DFT results

## MgLaPd in P-62m, neutral lanthanum-on-magnesium antisite defect, 27-atom cell
r2SCAN meta-GGA results
D(E) averaged from about 0.4 eV below to about 0.4 eV above EF: 0.725 states/eV per atom

## MgZr4InC2 in P-6m2
HSE06 hybrid DFT results
D(E) averaged from about 0.4 eV below to about 0.4 eV above EF: 0.418 states/eV per atom

## Nb12Al3Sn in Pmmm, neutral aluminum vacancy (site 1 of 2), 32-atom cell
r2SCAN meta-GGA results
D(E) averaged from about 0.4 eV below to about 0.4 eV above EF: 1.122 states/eV per atom

## ordered SrPt2Ga0.5Al1.5 in C222, potassium substituting for strontium, 1 in 6
DFT (PBEsol) results
D(E) averaged from about 0.4 eV below to about 0.4 eV above EF: 0.449 states/eV per atom